At the PBE level, Al2GaNP2 (P3m1) shows a lattice constant a of 3.635 Å, a lattice constant c of 9.073 Å, a density of 3.193 g/cm³ and a mean distance to the nearest neighbour of 2.171 Å. At the MACE-MPA-0 (machine-learned potential) level, copper iron tin selenide (Cu2FeSnSe4) (I-42m) (under uniaxial strain of -1.5% in the [110] direction) shows a volume of 23.5 Å³ per atom.